Calculated properties

tetragonal Ba3SiO5 (space group I4/mcm, No. 140) by HSE -> calculated Eg (direct) 5.04 eV
tetragonal Li2BaTa2O7 (space group I4/mmm, No. 139) by HSE -> calculated Eg (direct) 4.05 eV
Na2Te2O7 (space group Imma) by HSE -> calculated Eg (direct) 2.77 eV
orthorhombic CuCdAlTe3 (space group C222_1, No. 20) by HSE -> calculated Eg (direct) 1.89 eV, density 5.39 g/cm3, decomposition energy (negative if stable) 14 meV atom⁻¹
trigonal HgSb4Te7 (space group P-3m1, No. 164) by HSE -> calculated Eg (direct) 0.40 eV, calculated energy gap including spin-orbit interaction 0.00 eV
cubic Ag3NbTe4 (space group P-43m, No. 215) by HSE -> calculated Eg (direct) 2.02 eV
MgCdSe2 (space group I-42d) by HSE -> calculated Eg (direct) 2.57 eV
monoclinic K2Na2Gd4Nb2O13 (space group C2/c, No. 15) by HSE -> calculated Eg (direct) 5.49 eV, calculated energy gap including spin-orbit interaction 5.47 eV